Calculated properties

With r²SCAN, we obtain for Sr<sub>2</sub>CrTcO<sub>6</sub> (space group P4/mmm, No. 123) an energy of formation of -2.57 eV per atom.